Computed values

formula; symmetry; case; theory; remark; result
beta-SiC; -; magnesium dopant on a silicon site, net charge -2 e; r2SCAN; -; diagonal element of the isotropic on-site force-constant matrix of Mg 14.9 eV/Å²
zinc blende GeSi; -; magnesium interstitial, ordered host, defect in charge state +2; PBEsol; -; diagonal element of the isotropic on-site force-constant matrix of Mg 7.1 eV/Å²
beta-Ga2O3; -; magnesium dopant on a gallium site, octahedral Ga site, -1 charge state; r2SCAN; -; "on-site force constant of Mg along the softest direction 9.6 eV/Å²; intermediate principal value of the onsite force-constant tensor Φii of the magnesium atom 13.4 eV/Å²; on-site spring constant k_max of magnesium in the direction of greatest stiffness 13.8 eV/Å²"
alpha-Al2O3; -; magnesium interstitial, net charge +2 e; r2SCAN; -; "on-site force constant of Mg along the softest direction 19.6 eV/Å²; intermediate principal value of the onsite force-constant tensor Φii of the magnesium atom 19.6 eV/Å²; on-site spring constant k_max of magnesium in the direction of greatest stiffness 36.9 eV/Å²"
β-Si3N4; #176; magnesium dopant on a silicon site, net charge -2 e; HSE06; its small supercell probably lowers the symmetry; "on-site force constant of Mg along the softest direction 15.6 eV/Å²; intermediate principal value of the onsite force-constant tensor Φii of the magnesium atom 18.1 eV/Å²; on-site spring constant k_max of magnesium in the direction of greatest stiffness 21.2 eV/Å²"